Simulation summary

| Compound | Case | Functional | Remark | Result |
|---|---|---|---|---|
| Mo (bcc) sigma-5 (210)[001] symmetric tilt boundary containing N | one solute per 0.89 nm² of boundary area | r2SCAN | not checked against measurements | solute segregation energy at the fracture surface, lowest-energy site of both surfaces, relative to an interstitial site in bulk Mo (negative means attraction to the surface) -3.16 eV |
| interfacial O in the Mo(110)/N-TiN(111) coincidence interface (N-terminated TiN) | 1 solute per 0.98 nm², 14:13 surface unit cell match, twist angle 0.8°, TiN strain 0.2% and -2.7% | r2SCAN | not checked against measurements; an idealized interface, with no sites tried inside the TiN; the fracture surfaces are metastable | E_seg^FS, interstitial solute from bulk Mo to the Mo fracture surface (negative = bound) -4.50 eV |
| B at the coincidence-site interface formed by joining Mo(110) to Ru(0001) | A = 1.05 nm² per solute, coincidence lattice of 15:16 surface meshes, azimuthal rotation 24.7°, Ru strained by 3% and 0.9% | r2SCAN | not checked against measurements; an idealized interface, with no sites tried inside the Ru | free-surface segregation energy from an interstitial site in bulk Mo (negative if bound) (solute on the Ru fracture surface) -2.10 eV |
| B at the coincidence-site interface formed by Mo(110) and 3C-SiC(111) with Si termination | 1 solute per 0.84 nm², 6:5 surface unit cell match, twist angle 19.5°, SiC strain 2.3% and 0.2% | r2SCAN | not checked against measurements; an idealized interface, with no sites tried inside the SiC | E_seg^FS, interstitial solute from bulk Mo to the Mo fracture surface (negative = bound) -2.69 eV |